{"compound": "amorphous In-Ga-Zn oxide (In:Ga:Zn = 2:1:1)", "system": "In atom (bonded to 5 O; to 6 O without the defect; 2.52 Å from the defect) at an O vacancy (charge +2; the missing O was bonded to 3 In and 1 Ga; nearest metals In at 2.2 Å, In at 2.3 Å, Ga at 2.4 Å, In at 2.5 Å and In at 3.3 Å)", "method": "r²SCAN", "remark": "such values missed their lab check, which had only other elements; a learned potential made the glass", "quadrupole coupling C_Q of ¹¹⁵In [MHz]": -143, "field-gradient asymmetry η": 0.58}